Within rev-vdW-DF2, Zr(CH₃)/D0_23-ZrAl₃(110) (Al-terminated) is found to have a shortest interfacial Zr–Al bond, adsorbate Zr to surface Al of 2.78 Å, a Zr–C bond distance in the adsorbate of 2.23 Å and a d_max(C-H) within the adsorbate of 1.11 Å.